harmonic transition-state theory on optB88-vdW//rev-vdW-DF2 predicts that the reaction AlCpCl* → AlCl* + (Cp)* on Al-terminated D023-ZrAl3(110) (remark: the same calculation in rev-vdW-DF2 missed its lab check on barriers) has a log₁₀ of the forward rate constant k<sub>f</sub> (s⁻¹) at 200 °C of 9.1, a log₁₀ of the forward rate constant k<sub>f</sub> (s⁻¹) at 300 °C of 9.7, a log₁₀ of the forward rate constant k<sub>f</sub> (s⁻¹) at 400 °C of 10.1 and a log10 of the reverse rate constant in s⁻¹ at 300 °C, per site at unit coverages of 11.3. r2SCAN+rVV10 predicts that a 4-layer GaSe stack in AbbA BccB CaaC BccB stacking order (sites labeled bottom to top, uppercase for anions and lowercase for cations) has a perpendicular separation of neighbouring atomic planes across the gap between layers 1 and 2 from the bottom of 3.311 Å, a perpendicular separation of neighbouring atomic planes across the gap between layers 2 and 3 from the bottom of 3.306 Å and a perpendicular separation of neighbouring atomic planes across the gap between layers 3 and 4 from the bottom of 3.311 Å. r2SCAN meta-GGA gives the Si vacancy at the vacancy-type Frank partial in Si (Fd-3m) (Burgers vector 1/3⟨111⟩, line along ⟨110⟩, fault plane (111), core structure: 5/7 ring, with every atom fourfold, one defect per 15.4 Å of line) a defect-induced volume change upon relaxation in the bulk, charge 0 of -21.2 Å^3. PBEsol on r2SCAN+rVV10 geometries predicts that the short-circuited W(110)/Pca2_1-HfO<sub>2</sub>(001)/W(110) heterostructure (8 cation planes thick, bcc W strained to fit the film, abrupt single-domain model, polarization counted from cubic fluorite, with 1/2 O added and 1/2 H added for each outermost cation at its top interface, polarized away from the top interface) (remark: not checked against measurements) has an out-of-plane electric field in the film (negative when opposite to the polarization) of 1.8 MV/cm. r2SCAN meta-GGA gives Li on Ga's site next to a vacancy of O in beta-Ga2O3 (C2/m) (charge 0, on the O site with 3 Ga at 1.84 to 1.94 Å and the Ga site with 4 O at 1.84 to 1.87 Å, atom: Li with 3 O at 1.79 to 1.82 Å, part of the defect) a Li Bader charge q (ground state) of 0.84 e. r2SCAN+rVV10 gives one H2 molecule in amorphous Y2O3 (at one cell's bottleneck, in a ring of 4 Y and 4 O atoms, centred 1 Å from the nearest atom of the undisturbed glass, closest contact H to O 1.61 Å) (remark: not checked against measurements; a learned potential made the glass; bonds of the glass change; for the intact gas, which may also react with the glass) a bottleneck energy of the easiest permeation path through the glass, relative to the permeant in vacuum of 1.53 eV, an E<sub>TS</sub> − E<sub>min</sub> for diffusion (TS: highest point of the easiest path through the glass, min: lowest-energy site) of 1.30 eV and a ZPVE contribution to the permeation energy barrier of 0.18 eV. collision theory for hard spheres 5 Å across gives the gas-phase protolysis Sc(Me-amd)3 + HCl → Sc(Me-amd)2Cl + HMe-amd (HMe-amd: N,N'-dimethylacetamidine, Me-amd: N,N'-dimethylacetamidinate) (remark: not checked against measurements; no saddle was found, and the real rate may be far lower) an upper-bound log₁₀[k<sub>∞</sub>(100 °C)/(cm³ molec⁻¹ s⁻¹)] of -9.4, an upper-bound log₁₀[k<sub>∞</sub>(200 °C)/(cm³ molec⁻¹ s⁻¹)] of -9.4, an upper-bound log₁₀[k<sub>∞</sub>(300 °C)/(cm³ molec⁻¹ s⁻¹)] of -9.3 and an upper-bound log₁₀[k<sub>∞</sub>(400 °C)/(cm³ molec⁻¹ s⁻¹)] of -9.3. r2SCAN on HSE06 geometries predicts that Bi on Ge's site next to P on Ge's site in diamond-cubic Ge (Fd-3m) (at the measured lattice, charge +1, spin 1/2, about Cs symmetry, nucleus: Ge with 4 Ge at 2.44 to 2.45 Å, 10.46 Å from the atom with the most spin, mean of 2 alike) (remark: this charge is never the stable one) has a Voronoi atomic spin population ρ of 0.012 electrons.